DFT results

LAK on r2SCAN geometries run on amorphous In-Ga oxide (In:Ga = 1:5), Ga atom (bonded to 5 O; 3.91 Å from the defect) at interstitial H (charge +1; as a hydroxyl; nearest metals Ga at 2.3 Å, In at 2.6 Å, Ga at 2.7 Å, In at 2.9 Å and In at 2.9 Å) (remark: such values missed their lab check; a learned potential made the glass) finished: quadrupole coupling C_Q of ⁷¹Ga = 12.8 MHz
LAK on r2SCAN geometries run on amorphous oxide of Ga and Zn in the atomic ratio 2:1, Ga atom (with a share of the trapped electrons; neighbours O at 1.89, 1.91 and 1.92 Å; nearest metal Ga at 2.55 Å; 1.58 Å from the defect) at an O vacancy holding one H (charge -1; as H on metal; the missing O was bonded to 3 Ga; nearest metals Ga at 1.6 Å, Ga at 1.7 Å, Ga at 2.2 Å, Zn at 3.3 Å and Ga at 3.5 Å) (remark: such values missed their lab check; a learned potential made the glass; metals trap two of the electrons) finished: quadrupole coupling C_Q of ⁷¹Ga = -22.4 MHz, field-gradient asymmetry η = 0.39
LAK on r2SCAN geometries run on amorphous indium gallium zinc oxide with an atomic ratio of In:Ga:Zn = 1:4:1, Ga atom (bonded to 4 O at 1.84 to 1.92 Å), pristine, quenched model 5 (remark: such values missed their lab check; a learned potential made the glass) finished: quadrupole coupling C_Q of ⁷¹Ga = 23.1 MHz
LAK on r2SCAN geometries run on amorphous oxide of Ga and Zn in the atomic ratio 5:1, Ga atom (bonded to 5 O at 1.85 to 1.99 Å), pristine, quenched model 7 (remark: such values missed their lab check; a learned potential made the glass) finished: quadrupole coupling C_Q of ⁷¹Ga = 10.1 MHz
LAK on r2SCAN geometries run on Ga2O3 in the amorphous phase, Ga atom (bonded to 4 O; 2.42 Å from the defect) at interstitial H (charge -1; as a hydroxyl; nearest metals Ga at 2.4 Å, Ga at 2.4 Å, Ga at 2.5 Å, Ga at 3.0 Å and Ga at 3.2 Å) (remark: such values missed their lab check; a learned potential made the glass; metals trap two of the electrons) finished: quadrupole coupling C_Q of ⁷¹Ga = 19.0 MHz
LAK on r2SCAN geometries run on amorphous oxide of In and Ga in the atomic ratio 1:2, Ga atom (bonded to 4 O; 3.30 Å from the defect) at an O vacancy holding one H (charge +1; as H on metal; the missing O was bonded to 1 In and 2 Ga; nearest metals Ga at 1.9 Å, In at 2.3 Å, Ga at 2.5 Å, Ga at 2.8 Å and Ga at 3.5 Å) (remark: such values missed their lab check; a learned potential made the glass) finished: quadrupole coupling C_Q of ⁷¹Ga = 27.7 MHz
r²SCAN run on amorphous Ga-Zn oxide (Ga:Zn = 1:1), Ga atom (bonded to 5 O; 3.89 Å from the defect) at an O vacancy holding one H (charge -1; as H on metal; the missing O was bonded to 2 Ga and 1 Zn; nearest metals Zn at 1.7 Å, Ga at 1.9 Å, Zn at 2.5 Å, Zn at 3.0 Å and Ga at 3.1 Å) (remark: such values missed their lab check; a learned potential made the glass; metals trap two of the electrons; includes a lasting rearrangement of the glass) finished: quadrupole coupling C_Q of ⁷¹Ga = 20.0 MHz, field-gradient asymmetry η = 0.87
r²SCAN run on amorphous indium gallium zinc oxide with an atomic ratio of In:Ga:Zn = 2:3:1, Ga atom (bonded to 4 O; 2.86 Å from the defect) at interstitial H (charge +1; as a hydroxyl; nearest metals Ga at 2.3 Å, Ga at 2.5 Å, Ga at 2.5 Å, Ga at 2.9 Å and Zn at 3.0 Å) (remark: such values missed their lab check; a learned potential made the glass; includes a lasting rearrangement of the glass) finished: quadrupole coupling C_Q of ⁷¹Ga = -24.7 MHz, field-gradient asymmetry η = 0.62
HSE06 on r2SCAN geometries run on InGaZnO4 in a low-density amorphous state at 4.75 g/cm³, Ga atom (bonded to 4 O; 3.26 Å from the defect) at an O vacancy with one H 4.3 Å away (charge +1; as H on metal; the missing O was bonded to 2 In and 1 Ga; the metals nearest to the vacant site are Ga at 1.9 Å, In at 2.4 Å, In at 2.9 Å, Zn at 3.3 Å and Zn at 4.0 Å) (remark: such values missed their lab check; a learned potential made the glass) finished: quadrupole coupling C_Q of ⁷¹Ga = -20.5 MHz